First-principles data

With r²SCAN+rVV10, we obtain for ZrTiS4 (space group P-3m1) a G of 27.6 GPa, a tensile modulus of 67.0 GPa, a Poisson's coefficient ν of 0.22, a calculated density of 3.51 g/cm^3, a bulk modulus of 31.1 GPa and a universal anisotropy of 4.3.